DFT results

[r2SCAN+D3(BJ)] Pd10Sn2Te3Se (Amm2): ρ_calc = 9.487 g/cm^3, average nearest-neighbor distance = 2.640 angstrom, unit-cell parameter a = 5.660 angstrom, unit-cell parameter b = 5.660 angstrom, c-axis lattice parameter = 19.27 angstrom, average bond length from Te to its 4 closest atoms = 2.640 angstrom
[HSE06] La3Pt2Si4 (lanthanum platinum silicide) (C2/m), V_La^0 (site 2 of 2), 27-atom host supercell: electronic density of states near the Fermi level (within about 0.4 eV) = 0.467 states/eV per atom
[HSE06] Sc12ZnIn3 intermetallic (P4/mmm), Sn_In (site 2 of 2), substituted fraction x = 1/6: electronic density of states near the Fermi level (within about 0.4 eV) = 1.166 states/eV per atom
[HSE06] Na2Li2HfO4 (sodium lithium hafnium oxide) (C2/m), (001) slab, 12.2 Å slab: computed minimum direct band gap = 4.274 eV
[PBEsol] YTi2Ru3 intermetallic (P4/mmm): volume per atom = 16 A^3/atom
[PBEsol+D3(BJ)] As2OS2 (P1), two-dimensional crystal, 2L: E_vac − E_VBM = 5.6 eV
[PET-OMat-S (machine-learned potential)] Nb3B4 (niobium boride) (Immm), (100) slab, 4.7 Å slab: surface energy per unit area = 3.2 J m-2
[r2SCAN] Ca4Al2N (calcium aluminum nitride) (I41/amd), (110) slab, 6.8 Å slab: work function Φ = 2.7 eV
[r2SCAN] Pd3In7 intermetallic (Im-3m), Na_In (7-fold site), substituted fraction x = 1/28: unit-cell parameter a = 9.506 angstrom, doped-site bond distance d_avg, averaged over the 7 nearest neighbours = 3.058 angstrom, change in cell volume per atom = 0.197 %
[r2SCAN] MgIr4Zn2Ga (P4/mmm), neutral Zn vacancy (site 2 of 2), 32-atom cell: average outward displacement of the defect's nearest neighbors = -0.007 angstrom, maximum host-atom displacement Δr_max = 0.054 angstrom
[EAM (force field)] Ag5Cu3 intermetallic (I4mm), (100) slab, 7.9 Å slab: surface energy per unit area = 1.0 J m-2
[r2SCAN] Sc5SiS5 (C2/m), S_Si^0, 44-atom host supercell: electronic density of states near the Fermi level (within about 0.4 eV) = 0.270 states/eV per atom